Calculated properties

Li2TeI6 (space group R-3), sheet, 1 layer / PBEsol+D3(BJ) (remark: doubtful) / effective mass of electrons 0.56 mₑ
HfIrAl5 (space group P4/mmm), neutral hafnium on the iridium site, 56-atom supercell, elemental reference states / PET-OMat-S (machine-learned potential) / formation energy E_f 4.97 eV
Nb2PdSi2(100) slab (space group P4/mbm), 9.6 Å slab / r2SCAN+SOC / D(E) averaged from about 0.2 eV below to about 0.2 eV above E_F 0.743 states/eV per atom
CrB-type SrGe(001) slab, 6.2 Å slab / GGA-PBEsol / vacuum work function 2.95 eV